Calculated properties

Crystal	Symmetry	System	Method	Remark	Result
tetragonal Pd7BiSb2	No. 139	-	r²SCAN	-	N(E_F) 0.58 per eV per atom
C5H8LiNO4	P1	-	r2SCAN+rVV10	-	modulus of rigidity (G) 14.7 GPa; modulus of elasticity in tension 38.5 GPa; Poisson's coefficient ν 0.32; volumetric mass density 1.66 g/cm^3; B 30.8 GPa; Ranganathan–Ostoja-Starzewski anisotropy index 2.0
triclinic In2GaCl3	No. 2	-	r2SCAN with spin–orbit coupling	-	spin-orbit-induced spin splitting in the valence band 0.00 meV; coefficient α of the SOC-induced valence-band spin splitting 0.00 eV Å; SOC-induced conduction-band spin splitting 0.00 meV; spin-splitting coefficient α for conduction electrons 0.00 eV Å
monoclinic Ba4IrI2Br	No. 10	-	r2SCAN+rVV10	-	N(E_F) 0.57 per eV per atom
Sc2Ni3Cu	P63/mmc	-	r²SCAN	-	interband ε_2 at 0.5 eV 88; interband ε_2 at 0.75 eV 75; interband ε_2 at 1 eV 42; interband ε_2 at 1.25 eV 38; interband ε_2 at 1.5 eV 38; interband ε_2 at 2 eV 25
rhombohedral TiVSe3	No. 148	-	r²SCAN	-	hole effective mass in the ab plane 0.72 m0; effective hole mass along the crystallographic c axis 1.1 m0
rhombohedral MgNbNi2Sn2	No. 160	-	r²SCAN	-	density of states at the Fermi level with spin-orbit coupling 0.45 per eV per atom
rhombohedral Zr2MnZn16	No. 160	-	r²SCAN	-	magnetic moment 0.00 μB per atom
YNiSi	P-6m2	-	r²SCAN	-	mean Y Bader volume 15.2 Å³; mean Ni Bader volume 18.7 Å³; mean Si Bader volume 20.6 Å³
hexagonal LaFe3Al2	No. 191	-	r²SCAN	-	450 nm reflectance 52 %; 550 nm reflectance 60 %; 633 nm reflectance 56 %; 650 nm reflectance 56 %
Co2Ga2Sn	P-3m1	-	r²SCAN	-	real part of the dielectric constant at a wavelength of 633 nm 4.5; imaginary permittivity ε″ at 633 nm 14
Ca2BiO4	Fd-3m	-	r²SCAN	-	energy separation to the next valence band of the same spin 0.00 eV
monoclinic AuSn2Se4	No. 9	119Sn Mössbauer spectroscopy	r2SCAN+rVV10	-	mean isomer shift δ with respect to CaSnO3 or SnO2 2.25 mm/s
monoclinic YTeO4F	No. 12	-	r²SCAN	-	distance to the convex hull 126 meV atom⁻¹; E_coh 4.94 eV per atom; volumetric mass density 4.42 g/cm^3; formation energy with SOC -2.270 eV per atom
Zr6NiGa2	P-62m	-	r²SCAN	-	magnetic moment 0.08 μB per atom
C13H12Cl2O6Zn	P-1	-	r2SCAN+rVV10	-	distance to the convex hull 298 meV atom⁻¹; E_coh 4.80 eV per atom; volumetric mass density 1.85 g/cm^3
triclinic C12H12Na2O14Rb2	No. 2	-	r2SCAN+rVV10	-	distance to the convex hull 122 meV atom⁻¹; E_coh 4.92 eV per atom; volumetric mass density 2.21 g/cm^3
Na8As2Po	Immm	-	r2SCAN shifted to the HSE06 gap with spin–orbit coupling	-	refractive index n (λ → ∞) 2.71; clamped-ion dielectric permittivity ε(∞) 7.33; 589 nm refractive index 3.06; birefringence in the long-wavelength limit 0.102; birefringence at 589 nm 0.128; photon energy at which the direct absorption coefficient reaches 1 μm⁻¹ 0.85 eV
hexagonal La5Sb3	No. 193	-	r2SCAN+rVV10	-	ρλ product along the least favorable axis 47.5 ×10⁻¹⁶ Ω m²; spin polarisation of the current 42 %
Ca4MnO5	I4/m	-	r2SCAN+U	-	elastic modulus c11 230 GPa; elastic modulus c12 76.3 GPa; elastic modulus c13 66.7 GPa; elastic modulus c33 230 GPa; elastic modulus c44 78.1 GPa; elastic modulus c66 77.3 GPa
cubic Ra2EuTeO6	No. 225	151Eu Mössbauer spectroscopy	r²SCAN	-	isomer shift at Eu nuclei (EuF3 standard) -9.8 mm/s; eQV_zz(Eu) 0.00 mm/s
orthorhombic SrCu6Al	No. 71	-	r²SCAN	-	shortest Cu–Cu distance 2.40 angstrom; distance between the nearest copper and aluminum atoms 2.44 angstrom; distance between the nearest strontium and copper atoms 3.25 angstrom
Ti12CoGa3	Pmm2	-	r²SCAN	-	calculated E_gap 0.00 eV
monoclinic InSbS3	No. 12	-	r2SCAN+rVV10	-	electron effective mass parallel to the layers 0.40 m0; m_e* (DOS) 0.97 m0; effective density of states for electrons at room temperature 2.4e+19 cm^-3; E_CB2 − E_CB1 0.00 eV; effective mass of a hole (m*_h) 0.88 m0; effective hole mass in the layer plane 0.76 m0
perovskite NaSbO3	Pnma	-	r²SCAN	-	elastic modulus c44 90.1 GPa; elastic modulus c55 135 GPa; elastic modulus c66 98.6 GPa
orthorhombic LaTiS3	No. 62	-	r²SCAN	-	average Bader charge of La 1.90 e; average Bader charge of Ti 1.72 e; average Bader charge of S -1.21 e
tetragonal TiRh4Zn2Ga	No. 123	-	r²SCAN	metallic, and in good metals electrons carry most of the heat	electronic heat conductivity λ_e at room temperature by the Wiedemann–Franz–Lorenz law 97 W m-1 K-1; bulk modulus divided by modulus of rigidity 2.24; speed of sound (longitudinal) 5.77 km s⁻¹; shear wave velocity 3.05 km s⁻¹; mean acoustic wave velocity 3.41 km s⁻¹; θ_Debye 426 K; amorphous limit of the lattice thermal conductivity 1.2 W m-1 K-1
monoclinic C14H12N2S4	No. 14	-	r2SCAN+rVV10	-	average electron effective mass 6.00 m0
tetragonal ZnBeSe2	No. 122	-	r²SCAN	-	modulus of rigidity (G) 41.4 GPa; modulus of elasticity in tension 104 GPa; Poisson's coefficient ν 0.26; volumetric mass density 4.88 g/cm^3; B 72.1 GPa; Ranganathan–Ostoja-Starzewski anisotropy index 0.54
half-Heusler YPdBi	F-43m	-	r2SCAN shifted to the HSE06 gap	-	direct absorption coefficient at 589 nm 39 per μm; theoretical maximum power conversion efficiency of a 0.5 μm thick solar cell from direct absorption 5.2 %
monoclinic K2(H2O2)(C2O4)	No. 15	-	HSE	-	calculated E_gap 5.38 eV
tetragonal Ni6RhPd	No. 123	-	r2SCAN with spin–orbit coupling	-	MAE/V 0.46 MJ/m³; magnetic anisotropy energy (MAE) 0.038 meV per magnetic atom; anisotropy field B_a 1.5 T; magnetic hardness parameter κ 0.97; theoretical maximum energy product 122 kJ/m³; spin contribution to the magnetization 0.78 T